Relaxed structures from a DFT study of these cases:
- a Ga dangling bond (backed by three N) with added F near the interface of Si3N4 on GaN(1-100)
- a Ga dangling bond (backed by three N) near the interface of Si3N4 on GaN(1-100)

They can include metastable forms and reference structures, such as a clean host or a free molecule. Learned potentials proposed many of the starting structures, and made any amorphous part.

A periodic cell (FGa80H18N150Si50, charge +1), relaxed in r2SCAN:
299
Lattice="12.7344 0 0 0 10.3688 0 -0.7444 -0.0573 24.4299" pbc="T T T"
Ga 4.68 2.433 0.434
Ga 7.784 2.599 0.439
Ga 10.934 2.449 0.513
N 4.554 4.478 0.515
Ga 1.456 2.541 0.647
N 1.415 9.62 0.615
N 10.814 4.465 0.735
N 1.277 4.589 0.681
N 7.701 4.612 0.681
N 10.835 9.699 0.691
Ga 1.263 7.701 0.89
Ga 10.824 7.737 0.922
Ga 4.548 7.764 0.916
N 4.729 9.703 0.854
Ga 7.712 7.727 0.953
N 7.766 9.664 0.976
N 9.335 1.962 1.541
Ga 2.943 5.153 1.53
Ga 12.531 10.348 1.505
N 3.088 1.947 1.589
N 12.536 1.932 1.55
N 6.248 2.001 1.568
Ga 6.116 5.142 1.638
Ga 3.023 10.356 1.623
Ga 9.35 0.025 1.732
Ga 9.272 5.146 1.731
Ga 12.418 5.158 1.657
N 2.903 7.102 1.735
Ga 6.217 0.069 1.782
N 6.098 7.076 1.825
N 12.405 7.114 1.839
N 9.274 7.085 1.876
Ga 3.017 2.583 3.425
Ga 6.181 2.582 3.436
Ga 9.332 2.571 3.437
Ga 12.507 2.55 3.421
N 2.959 4.541 3.4
N 12.517 9.741 3.418
N 6.163 4.519 3.45
N 9.298 4.51 3.546
N 12.451 4.502 3.474
Ga 2.926 7.767 3.54
N 2.967 9.725 3.466
Ga 6.133 7.78 3.597
Ga 9.302 7.768 3.64
Ga 12.46 7.786 3.601
N 6.162 9.737 3.582
N 9.347 9.729 3.553
Ga 1.318 5.164 4.292
Ga 4.582 5.191 4.285
Ga 1.367 0.013 4.361
Ga 4.545 0.011 4.421
Ga 10.953 -0.004 4.419
N 10.929 1.943 4.393
N 1.397 1.963 4.366
N 4.581 1.957 4.403
N 7.753 1.951 4.412
Ga 7.757 0.004 4.468
Ga 7.714 5.171 4.454
Ga 10.894 5.161 4.451
N 1.343 7.121 4.465
N 4.516 7.141 4.467
N 7.701 7.122 4.526
N 10.894 7.115 4.53
N 4.597 4.56 6.107
Ga 1.383 2.571 6.234
Ga 4.561 2.602 6.248
N 1.332 4.532 6.169
N 1.364 9.757 6.22
Ga 7.741 2.586 6.266
Ga 10.924 2.572 6.253
N 7.707 4.533 6.294
N 10.906 4.522 6.292
Ga 1.317 7.819 6.271
Ga 4.565 7.821 6.284
Ga 7.713 7.766 6.338
Ga 10.889 7.758 6.337
N 7.741 9.721 6.285
N 10.944 9.715 6.262
N 4.54 9.759 6.262
Ga 2.947 5.368 6.629
Ga -0.211 -0.009 7.188
Ga 2.944 0.001 7.182
Ga 6.147 0.016 7.168
N -0.202 1.946 7.189
N 9.337 1.936 7.192
N 2.967 1.984 7.237
N 6.139 1.975 7.214
Ga 6.115 5.181 7.217
Ga 9.302 5.154 7.221
Ga 12.507 5.164 7.182
N 6.107 7.131 7.24
N 9.296 7.106 7.245
N 12.504 7.113 7.209
N 2.934 7.181 7.158
Ga 9.345 10.35 7.173
F 3.546 4.615 8.256
N -0.206 4.488 9.02
Ga -0.263 7.736 9.034
Ga 2.955 7.726 9.036
N -0.195 9.681 9.017
N 2.958 9.695 9.011
N 6.156 9.717 8.97
N 9.34 9.684 8.982
Ga -0.2 2.528 9.056
Ga 9.339 2.55 9.05
Ga 6.159 2.593 9.081
N 6.131 4.543 9.085
N 9.293 4.498 9.057
Ga 9.279 7.731 9.078
Ga 6.135 7.765 9.075
Ga 2.966 2.413 9.151
N 2.97 4.358 9.681
Ga 4.585 -0.009 9.889
Ga 7.756 -0.019 9.88
N 10.887 7.042 9.935
N 1.34 7.101 9.942
Ga 10.926 10.29 9.915
N 1.369 1.85 10.038
N 7.759 1.944 10.002
N 10.942 1.876 9.971
Ga 10.897 5.091 9.951
N 4.532 7.109 9.999
N 7.692 7.1 10.04
Ga 1.375 10.273 10.013
N 4.586 1.945 10.056
Ga 1.255 5.178 10.058
Ga 7.729 5.15 10.052
Ga 4.721 5.2 10.243
N 7.761 9.673 11.642
N 10.947 9.577 11.688
N 4.618 9.761 11.661
Ga 10.975 2.445 11.837
N 1.406 4.448 11.838
N 10.912 4.39 11.751
Ga 10.829 7.637 11.764
Ga 1.296 7.729 11.772
Ga 4.489 7.818 11.816
Ga 1.448 2.496 11.876
Ga 4.586 2.647 11.932
Ga 7.809 2.589 11.872
N 7.672 4.541 11.914
Ga 7.654 7.751 11.906
N 1.429 9.674 11.873
N 4.667 4.596 12.039
Ga 6.236 0.032 12.56
N -0.305 6.95 12.634
Ga 9.361 10.137 12.63
N 6.199 1.949 12.678
Ga -0.254 4.952 12.75
N 2.854 7.088 12.714
N 9.388 1.726 12.796
N -0.106 1.83 12.774
Ga 9.344 4.952 12.797
Ga 2.947 5.161 12.827
N 9.275 6.935 12.771
Ga -0.239 10.229 12.77
Ga 3.14 10.324 12.786
N 3.034 1.919 12.999
N 6.011 7.358 12.954
Ga 6.17 5.292 13.131
H 6.202 2.12 13.686
H 11.937 9.86 14.145
Si 2.67 7.977 14.243
N 3.844 9.157 14.153
N 8.961 9.195 14.214
Si -0.298 7.416 14.305
N 9.302 3.877 14.375
N -0.325 4.022 14.368
Si 5.458 8.55 14.381
N 6.368 9.967 14.386
Si 9.579 2.184 14.521
Si -0.112 2.362 14.484
N 3.146 4.342 14.468
Si 9.28 7.539 14.454
N 1.057 8.446 14.616
Si 2.907 2.652 14.679
N 6.035 4.984 15.048
N 10.884 7.509 14.97
N 11.16 1.76 15.144
Si 7.876 10.039 15.197
N 1.395 2.132 15.408
N 0.295 6.271 15.407
N 8.427 6.321 15.499
H 11.158 0.849 15.588
N 8.573 1.229 15.632
Si 4.477 4.412 15.556
N 2.875 7.136 15.696
N 4.28 2.637 15.813
N 5.572 7.565 15.769
Si 9.182 4.679 15.863
Si -0.359 4.817 15.862
H 10.94 7.287 15.958
Si 6.774 6.314 16.069
Si 1.272 7.428 16.099
H 7.325 3.521 16.459
N 10.778 4.851 16.519
N 7.686 9.039 16.555
Si 4.189 7.107 16.704
H 6.705 8.829 16.712
N 2.231 0.099 16.891
N 8.251 3.561 16.886
N 4.255 5.366 17.007
H 1.595 4.854 17.114
Si 1.617 1.743 17.154
N 0.65 4.503 17.238
Si 8.646 1.884 17.305
Si 4.428 2.227 17.478
N 0.788 8.009 17.569
H 9.906 9.765 17.572
Si 1.037 9.71 17.845
N 6.617 6.253 17.911
N 12.043 9.945 17.935
N 4.786 0.588 18.032
Si 8.535 9.465 17.954
N 2.851 2.51 18.143
Si 10.859 5.345 18.128
N 3.84 8.092 18.086
Si 3.429 9.836 18.103
N 5.625 3.283 18.234
N 7.74 0.663 18.31
N 0.233 2 18.274
N 10.101 2.117 18.275
Si 5.373 5.086 18.261
N 10.896 7.039 18.297
Si 12.075 8.211 18.469
Si 11.499 1.045 18.705
Si 0.37 3.702 18.728
H 2.32 6.198 18.875
Si 6.211 0.269 19.034
N 9.329 5.134 18.977
N 8.459 8.08 18.97
N 11.576 4.226 19.243
N 2.081 9.846 19.233
Si 6.859 7.507 19.284
Si 9.961 3.521 19.409
Si 9.534 6.843 19.391
Si 3.415 6.997 19.42
N 6.038 9 19.415
N 4.758 5.851 19.711
Si 5.801 2.769 19.903
Si 2.763 2.882 19.862
N 1.572 4.166 19.913
H 7.512 4.355 19.884
N -0.153 8.359 20.078
H 5.314 8.925 20.126
N 11.037 0.448 20.357
N 6.021 1.175 20.509
N 4.318 3.261 20.501
Si 1.477 8.93 20.515
N 6.961 3.843 20.578
N 2.823 7.842 20.816
N 9.45 2.829 20.927
N 2.113 1.811 21.003
H 12.065 3.358 20.951
N 9.982 6.895 21.007
N 6.884 7.216 21.006
Si 4.777 4.795 21.11
H 10.7 6.194 21.214
Si 11.865 9.501 21.165
H 7.039 6.26 21.29
H 2.768 1.139 21.38
Si 10.617 1.706 21.548
N -0.64 2.531 21.536
Si 1.745 4.981 21.457
N 0.687 9.784 21.802
Si 8.025 3.237 21.868
N 3.344 5.206 21.872
Si 0.95 2.322 22.143
Si 5.886 1.014 22.292
N 1.153 6.395 22.349
Si 9.777 7.834 22.383
Si 6.929 8.27 22.435
H 11.547 3.902 22.461
Si 2.61 7.462 22.501
N 10.976 9.061 22.539
N 8.506 9.04 22.636
N 1.202 3.921 22.654
N 5.577 4.85 22.681
N 5.732 9.59 22.666
N 8.442 4.615 22.835
N 11.437 4.85 22.846
N 7.118 2.107 22.902
N 2.676 9.189 23.113
N 10.136 1.327 23.192
N 4.424 1.264 23.296
Si 0.315 5.201 23.407
Si 4.069 5.299 23.417
Si 9.824 10.027 23.381
Si 1.201 10.086 23.377
Si 6.991 5.341 23.508
Si 4.176 9.93 23.525
N 1.008 1.394 23.558
Si 9.939 5.165 23.562
N 6.887 7.037 23.644
N 9.88 6.826 23.73
N 3.739 6.93 23.671
H 0.001 6.829 24.07
H 6.967 9.865 24.42

A periodic cell (FGa80H18N150Si50, net moment 1 μB), relaxed in r2SCAN:
299
Lattice="12.7344 0 0 0 10.3688 0 -0.7444 -0.0573 24.4299" pbc="T T T"
Ga 4.677 2.428 0.436
Ga 7.782 2.595 0.442
Ga 10.932 2.448 0.52
N 4.55 4.474 0.514
N 1.41 9.616 0.611
Ga 1.453 2.538 0.651
N 10.814 4.464 0.741
N 1.271 4.585 0.683
N 7.698 4.609 0.68
N 10.83 9.697 0.688
Ga 1.258 7.697 0.895
Ga 10.817 7.734 0.924
Ga 4.545 7.758 0.919
N 4.727 9.698 0.851
Ga 7.707 7.723 0.953
N 7.765 9.66 0.971
N 9.332 1.958 1.541
Ga 2.937 5.147 1.539
Ga 12.526 10.346 1.51
N 3.085 1.94 1.584
N 12.533 1.931 1.551
N 6.248 1.994 1.562
Ga 6.113 5.136 1.644
Ga 3.02 10.349 1.626
Ga 9.346 0.022 1.736
Ga 9.268 5.143 1.74
Ga 12.421 5.154 1.676
N 2.899 7.097 1.731
Ga 6.216 0.062 1.784
N 6.096 7.071 1.82
N 12.397 7.111 1.834
N 9.269 7.082 1.876
Ga 3.017 2.576 3.425
Ga 6.181 2.574 3.435
Ga 9.329 2.567 3.444
Ga 12.506 2.552 3.429
N 2.951 4.531 3.397
N 6.16 4.511 3.448
N 12.511 9.737 3.412
N 9.297 4.505 3.549
N 12.463 4.502 3.495
Ga 2.921 7.752 3.546
N 2.96 9.713 3.462
Ga 6.128 7.764 3.601
Ga 9.294 7.762 3.645
Ga 12.45 7.78 3.598
N 6.164 9.722 3.575
N 9.345 9.724 3.551
Ga 1.336 5.159 4.339
Ga 4.569 5.167 4.301
Ga 1.362 0.013 4.359
Ga 4.545 -0.008 4.418
Ga 10.949 -0.009 4.423
N 4.583 1.931 4.378
N 7.752 1.942 4.41
N 10.928 1.939 4.394
N 1.395 1.964 4.361
N 1.326 7.116 4.449
Ga 7.753 -0.005 4.472
Ga 7.705 5.16 4.467
Ga 10.893 5.157 4.463
N 4.514 7.123 4.459
N 7.698 7.112 4.526
N 10.887 7.112 4.529
N 4.584 4.496 6.083
Ga 1.387 2.565 6.239
Ga 4.57 2.569 6.229
N 1.36 4.527 6.223
Ga 1.29 7.827 6.25
N 1.346 9.769 6.207
Ga 7.737 2.581 6.273
Ga 10.924 2.57 6.26
N 7.699 4.525 6.299
N 10.907 4.519 6.297
Ga 4.545 7.803 6.284
Ga 7.7 7.75 6.346
Ga 10.879 7.751 6.343
N 4.542 9.746 6.252
N 7.742 9.709 6.282
N 10.939 9.71 6.261
Ga 2.988 5.329 6.774
N 2.876 7.236 7.102
Ga -0.216 -0.008 7.19
Ga 6.145 -0.003 7.17
N -0.203 1.944 7.189
N 9.337 1.929 7.193
N 2.974 1.958 7.2
N 6.144 1.951 7.21
Ga 9.293 5.143 7.229
Ga 6.075 5.153 7.248
Ga 12.51 5.158 7.202
N 6.103 7.12 7.237
N 9.289 7.097 7.247
N 12.49 7.109 7.206
Ga 2.942 10.348 7.176
Ga 9.34 10.343 7.175
F 4.094 5.497 8.24
N -0.213 4.487 9.034
Ga -0.248 7.727 9.035
Ga 2.974 7.71 9.015
N -0.188 9.676 9.016
N 2.962 9.688 9.004
N 6.158 9.706 8.973
N 9.345 9.675 8.982
Ga -0.188 2.531 9.06
Ga 2.988 2.479 9.085
Ga 9.346 2.546 9.055
Ga 6.173 2.574 9.085
N 6.195 4.5 9.112
N 9.307 4.492 9.065
Ga 6.123 7.748 9.087
Ga 9.28 7.722 9.081
N 2.931 4.302 9.636
Ga 4.579 -0.011 9.886
N 10.892 7.042 9.938
N 1.352 7.085 9.935
Ga 7.757 10.336 9.881
Ga 10.932 10.285 9.91
N 1.393 1.856 10.017
N 4.585 1.935 10.035
N 7.776 1.924 10.008
N 10.95 1.871 9.972
Ga 1.297 5.147 10.05
Ga 10.906 5.09 9.957
N 7.697 7.094 10.045
Ga 1.392 10.282 10.001
Ga 7.736 5.139 10.062
Ga 4.648 5.165 10.149
N 4.54 7.14 10.052
N 7.758 9.67 11.648
N 10.945 9.579 11.687
N 4.617 9.776 11.669
Ga 10.977 2.446 11.834
N 10.902 4.39 11.761
Ga 10.83 7.639 11.762
Ga 1.304 7.721 11.756
Ga 4.491 7.828 11.826
Ga 1.452 2.51 11.854
Ga 7.807 2.588 11.868
Ga 4.58 2.655 11.897
N 1.374 4.457 11.864
N 7.676 4.539 11.928
Ga 7.649 7.747 11.906
N 1.432 9.673 11.866
N 4.654 4.6 12.003
Ga 6.231 0.041 12.559
N -0.306 6.959 12.638
Ga 9.359 10.137 12.626
N 6.191 1.957 12.668
N 2.851 7.091 12.723
N 9.389 1.725 12.799
N -0.101 1.832 12.768
Ga -0.263 4.957 12.755
Ga 9.34 4.952 12.803
Ga 2.946 5.157 12.803
N 9.275 6.937 12.777
Ga -0.233 10.23 12.755
Ga 3.139 10.331 12.784
N 3.033 1.924 12.994
N 6.013 7.364 12.97
Ga 6.149 5.288 13.102
H 6.188 2.139 13.674
H 11.947 9.857 14.133
Si 2.668 7.979 14.243
N 3.843 9.162 14.162
N 8.967 9.201 14.219
Si -0.299 7.423 14.305
N 9.304 3.875 14.385
N -0.338 4.021 14.376
Si 5.459 8.552 14.378
N 6.369 9.972 14.389
Si 9.583 2.183 14.52
Si -0.112 2.363 14.476
N 3.146 4.348 14.46
Si 9.28 7.543 14.454
N 1.056 8.449 14.628
Si 2.908 2.658 14.665
N 6.029 4.988 15.038
N 10.883 7.511 14.977
N 11.163 1.753 15.143
Si 7.876 10.042 15.195
N 1.396 2.136 15.406
N 0.289 6.274 15.413
Si 4.473 4.416 15.548
N 8.426 6.322 15.504
H 11.162 0.83 15.562
N 8.575 1.232 15.636
N 2.874 7.138 15.7
N 4.277 2.641 15.811
N 5.573 7.572 15.775
Si 9.179 4.681 15.866
Si -0.364 4.818 15.863
H 10.938 7.278 15.962
Si 6.768 6.31 16.058
Si 1.271 7.429 16.099
H 7.321 3.524 16.467
N 10.775 4.852 16.526
N 7.69 9.043 16.556
Si 4.189 7.11 16.703
H 6.712 8.811 16.703
N 2.229 0.101 16.893
N 8.247 3.564 16.895
N 4.254 5.368 17.006
Si 1.616 1.747 17.146
H 1.591 4.857 17.114
N 0.646 4.506 17.241
Si 8.645 1.886 17.303
Si 4.424 2.23 17.474
N 0.789 8.01 17.573
H 9.906 9.77 17.582
Si 1.036 9.711 17.845
N 6.615 6.252 17.912
N 12.043 9.945 17.936
N 4.783 0.59 18.031
Si 8.533 9.468 17.955
N 2.848 2.511 18.143
Si 10.859 5.346 18.132
N 3.838 8.094 18.088
Si 3.427 9.837 18.103
N 5.622 3.284 18.235
N 7.739 0.667 18.313
N 0.232 2.001 18.273
N 10.099 2.118 18.277
Si 5.37 5.087 18.259
N 10.896 7.04 18.302
Si 12.076 8.211 18.469
Si 11.498 1.046 18.703
Si 0.368 3.702 18.728
H 2.317 6.198 18.874
Si 6.209 0.27 19.03
N 9.329 5.135 18.983
N 8.458 8.081 18.971
N 11.575 4.225 19.247
N 2.08 9.847 19.235
Si 6.858 7.507 19.279
Si 9.96 3.521 19.41
Si 9.532 6.844 19.393
Si 3.412 6.997 19.418
N 6.039 9.001 19.413
N 4.752 5.847 19.711
Si 5.799 2.768 19.902
Si 2.76 2.881 19.862
N 1.57 4.166 19.915
H 7.51 4.353 19.884
N -0.154 8.359 20.079
H 5.315 8.925 20.123
N 11.034 0.447 20.357
N 6.017 1.173 20.508
N 4.316 3.259 20.502
Si 1.475 8.93 20.516
N 6.96 3.84 20.578
N 2.819 7.84 20.816
N 9.447 2.828 20.928
N 2.111 1.812 21.007
H 12.06 3.359 20.952
N 9.978 6.894 21.009
N 6.879 7.215 21.002
Si 4.771 4.793 21.11
H 10.691 6.189 21.218
Si 11.862 9.5 21.166
H 7.028 6.258 21.288
H 2.771 1.147 21.389
Si 10.614 1.704 21.548
N -0.643 2.529 21.534
Si 1.74 4.98 21.46
N 0.683 9.783 21.802
Si 8.022 3.234 21.869
N 3.34 5.2 21.875
Si 0.945 2.323 22.145
Si 5.882 1.012 22.291
N 1.15 6.394 22.351
Si 9.773 7.832 22.385
Si 6.926 8.267 22.434
H 11.542 3.903 22.462
Si 2.607 7.461 22.503
N 10.972 9.06 22.538
N 8.503 9.039 22.634
N 1.194 3.921 22.656
N 5.574 4.849 22.68
N 5.728 9.587 22.663
N 8.441 4.612 22.837
N 11.432 4.85 22.846
N 7.115 2.104 22.9
N 2.672 9.188 23.11
N 10.134 1.325 23.191
N 4.42 1.26 23.292
Si 0.309 5.202 23.413
Si 4.066 5.296 23.42
Si 9.822 10.026 23.382
Si 1.197 10.084 23.379
Si 6.989 5.338 23.51
Si 4.173 9.927 23.525
N 1.001 1.392 23.557
Si 9.936 5.163 23.569
N 6.887 7.034 23.641
N 9.876 6.824 23.73
N 3.739 6.93 23.669
H -0.006 6.817 24.076
H 6.968 9.864 24.416

A periodic cell (FGa80H18N150Si50, charge -1), relaxed in r2SCAN:
299
Lattice="12.7344 0 0 0 10.3688 0 -0.7444 -0.0573 24.4299" pbc="T T T"
Ga 4.683 2.422 0.449
Ga 7.786 2.59 0.448
Ga 10.942 2.441 0.527
N 4.559 4.468 0.52
N 1.421 9.607 0.613
Ga 1.463 2.529 0.663
N 10.821 4.457 0.742
N 1.288 4.576 0.691
N 7.69 4.605 0.695
N 10.841 9.69 0.688
Ga 1.273 7.688 0.913
Ga 4.554 7.75 0.929
Ga 10.831 7.727 0.932
N 4.737 9.69 0.852
Ga 7.711 7.714 0.965
N 7.769 9.651 0.974
N 9.336 1.947 1.53
N 12.54 1.92 1.549
Ga 12.538 10.337 1.524
N 3.096 1.93 1.59
N 6.256 1.988 1.567
Ga 2.954 5.133 1.569
Ga 3.031 10.342 1.641
Ga 9.354 0.011 1.737
Ga 6.102 5.124 1.689
Ga 9.275 5.134 1.743
Ga 12.434 5.142 1.688
N 2.913 7.086 1.741
Ga 6.222 0.052 1.796
N 6.102 7.06 1.834
N 12.409 7.102 1.842
N 9.279 7.073 1.875
Ga 12.525 2.538 3.44
Ga 3.02 2.556 3.448
Ga 6.185 2.567 3.447
Ga 9.336 2.553 3.438
N 2.977 4.51 3.415
N 12.522 9.72 3.416
N 6.129 4.505 3.506
N 9.302 4.491 3.544
N 12.481 4.489 3.49
N 2.981 9.699 3.467
N 9.353 9.707 3.546
Ga 2.941 7.74 3.563
Ga 6.127 7.744 3.622
Ga 9.31 7.745 3.65
Ga 12.472 7.766 3.616
N 6.17 9.705 3.58
N 1.401 1.925 4.355
N 4.604 1.923 4.386
N 7.762 1.926 4.403
N 10.925 1.919 4.369
Ga 4.528 5.141 4.433
Ga 1.37 5.163 4.357
Ga 1.377 10.346 4.388
Ga 4.556 10.343 4.442
Ga 10.959 10.342 4.425
Ga 7.715 5.147 4.466
Ga 10.914 5.13 4.465
N 1.351 7.118 4.453
N 4.521 7.095 4.485
N 7.711 7.097 4.526
N 10.901 7.086 4.525
Ga 7.763 10.347 4.473
Ga 4.591 2.548 6.248
Ga 10.922 2.533 6.247
N 1.381 4.563 6.151
N 1.376 9.675 6.221
Ga 1.391 2.558 6.264
Ga 7.752 2.562 6.269
N 4.555 4.506 6.268
N 7.723 4.508 6.29
N 10.909 4.489 6.293
Ga 1.363 7.719 6.296
Ga 4.543 7.73 6.317
Ga 7.72 7.74 6.345
Ga 10.903 7.719 6.343
N 4.564 9.675 6.256
N 7.754 9.693 6.282
N 10.935 9.667 6.25
N 12.467 1.845 7.139
N 3.051 1.855 7.135
N 6.174 1.933 7.207
N 9.333 1.916 7.193
Ga -0.204 5.116 7.204
Ga 2.955 5.133 7.215
Ga 6.134 5.147 7.228
Ga 9.316 5.13 7.23
N 2.952 7.097 7.219
N 6.129 7.102 7.248
N 12.507 7.081 7.216
Ga -0.205 10.301 7.179
Ga 2.965 10.312 7.167
Ga 6.15 10.349 7.163
Ga 9.355 10.333 7.171
N 9.303 7.084 7.25
F 1.395 3.313 8.116
Ga -0.173 2.543 9.035
Ga 2.974 2.582 9.023
Ga -0.247 7.705 9.045
Ga 2.957 7.735 9.047
N -0.183 9.659 9.026
N 2.963 9.687 9.01
N 6.155 9.729 8.976
N 9.342 9.685 8.984
Ga 6.163 2.591 9.066
Ga 9.352 2.55 9.051
N 6.161 4.533 9.067
N 9.277 4.497 9.07
N 12.428 4.549 9.089
N 3.076 4.589 9.111
Ga 9.279 7.735 9.078
Ga 6.136 7.777 9.075
Ga 4.559 0.032 9.867
Ga 7.757 -0.011 9.874
Ga 1.379 5.112 9.948
N 1.352 7.083 9.948
Ga 10.944 10.289 9.906
N 7.764 1.947 10.002
N 10.946 1.871 9.973
N 4.566 1.986 10.013
Ga 10.867 5.124 9.977
Ga 4.615 5.202 10.041
Ga 7.71 5.156 10.043
N 7.693 7.109 10.043
N 10.868 7.073 9.954
N 4.554 7.15 9.996
Ga 1.399 10.297 10.006
N 1.431 1.843 10.07
N 7.757 9.688 11.644
N 4.613 9.787 11.649
Ga 1.296 7.718 11.749
N 10.946 9.595 11.698
Ga 10.976 2.457 11.821
N 10.883 4.401 11.775
N 1.405 4.457 11.791
Ga 10.829 7.657 11.769
Ga 4.489 7.832 11.787
Ga 1.459 2.505 11.851
Ga 7.8 2.602 11.858
Ga 4.568 2.672 11.866
N 4.625 4.621 11.906
N 7.66 4.555 11.914
Ga 7.649 7.764 11.895
N 1.43 9.666 11.877
Ga 6.223 0.058 12.545
N -0.308 6.957 12.638
Ga 9.358 10.154 12.623
N 6.177 1.976 12.655
Ga -0.237 4.954 12.702
N 2.858 7.097 12.71
N 9.38 1.741 12.799
N -0.104 1.846 12.772
Ga 9.328 4.965 12.801
Ga 2.943 5.161 12.76
N 9.266 6.95 12.778
Ga -0.228 10.243 12.757
Ga 3.132 10.334 12.768
N 6.003 7.377 12.947
N 3.043 1.926 12.998
Ga 6.124 5.301 13.05
H 6.169 2.157 13.661
H 11.962 9.887 14.146
Si 2.67 7.983 14.226
N 3.841 9.169 14.152
N 8.969 9.214 14.22
Si -0.298 7.42 14.3
N 9.288 3.888 14.385
N -0.317 4.043 14.355
N 3.162 4.352 14.424
Si 9.279 7.555 14.449
Si 5.454 8.56 14.359
N 6.367 9.98 14.376
Si 9.577 2.199 14.514
Si -0.113 2.383 14.466
Si 2.914 2.663 14.649
N 1.057 8.45 14.621
N 6.023 5.002 15.004
N 10.882 7.518 14.971
N 11.16 1.786 15.146
Si 7.871 10.053 15.189
N 1.399 2.151 15.403
N 0.285 6.287 15.425
Si 4.475 4.427 15.526
N 8.427 6.335 15.507
H 11.162 0.858 15.555
N 8.573 1.242 15.635
N 2.876 7.147 15.691
N 4.276 2.655 15.808
Si -0.361 4.824 15.85
N 5.576 7.582 15.761
Si 9.177 4.692 15.865
Si 6.764 6.315 16.037
H 10.939 7.293 15.957
Si 1.275 7.443 16.092
H 7.325 3.528 16.465
N 10.777 4.855 16.52
N 7.684 9.059 16.553
Si 4.193 7.119 16.691
H 6.708 8.811 16.693
N 2.232 0.11 16.893
N 8.248 3.573 16.898
N 4.261 5.375 16.991
Si 1.618 1.758 17.138
H 1.587 4.867 17.11
N 0.645 4.508 17.236
Si 8.648 1.894 17.3
Si 4.426 2.242 17.468
N 0.797 8.021 17.57
H 9.906 9.775 17.576
Si 1.041 9.721 17.846
N 6.613 6.26 17.904
Si 8.533 9.474 17.95
N 12.047 9.951 17.937
N 4.787 0.599 18.025
N 2.851 2.518 18.142
Si 10.865 5.349 18.126
N 3.844 8.101 18.081
Si 3.432 9.844 18.098
N 5.623 3.291 18.234
N 7.743 0.675 18.315
N 0.236 2.006 18.272
N 10.102 2.123 18.278
Si 5.371 5.094 18.251
N 10.904 7.043 18.301
Si 12.084 8.216 18.466
Si 11.501 1.052 18.703
Si 0.372 3.707 18.725
H 2.321 6.207 18.861
Si 6.211 0.276 19.027
N 9.335 5.14 18.978
N 8.463 8.084 18.964
N 11.579 4.23 19.245
N 2.088 9.852 19.236
Si 6.862 7.511 19.275
Si 9.965 3.526 19.411
Si 9.539 6.847 19.39
Si 3.415 7.002 19.411
N 6.044 9.007 19.41
N 4.751 5.849 19.707
Si 5.801 2.774 19.901
Si 2.762 2.887 19.861
N 1.574 4.173 19.913
H 7.516 4.354 19.883
N -0.147 8.363 20.077
H 5.33 8.932 20.131
N 11.04 0.45 20.356
N 6.016 1.177 20.505
N 4.319 3.265 20.501
Si 1.483 8.933 20.517
N 6.967 3.84 20.577
N 2.824 7.838 20.813
N 9.455 2.834 20.931
N 2.117 1.817 21.008
H 12.068 3.362 20.959
N 9.98 6.893 21.007
N 6.882 7.217 20.999
Si 4.772 4.799 21.112
H 10.69 6.184 21.216
Si 11.869 9.502 21.166
H 7.022 6.259 21.285
H 2.783 1.161 21.394
Si 10.619 1.705 21.55
N -0.636 2.528 21.534
Si 1.743 4.984 21.464
N 0.69 9.784 21.805
Si 8.026 3.236 21.873
N 3.343 5.203 21.88
Si 0.952 2.323 22.151
Si 5.885 1.012 22.292
N 1.155 6.397 22.352
Si 9.78 7.828 22.387
Si 6.933 8.265 22.438
H 11.552 3.902 22.472
Si 2.616 7.459 22.504
N 10.979 9.057 22.535
N 8.51 9.034 22.634
N 1.198 3.923 22.656
N 5.578 4.849 22.68
N 5.736 9.585 22.661
N 8.442 4.61 22.847
N 7.118 2.105 22.898
N 11.441 4.85 22.851
N 2.682 9.187 23.105
N 10.139 1.32 23.188
N 4.426 1.257 23.294
Si 0.319 5.204 23.427
Si 4.071 5.292 23.43
Si 9.831 10.022 23.385
Si 1.206 10.081 23.384
Si 6.988 5.334 23.523
Si 4.181 9.924 23.529
N 1.011 1.39 23.559
Si 9.944 5.159 23.576
N 6.89 7.032 23.646
N 9.886 6.822 23.732
N 3.746 6.927 23.673
H 0.008 6.799 24.092
H 6.969 9.856 24.42
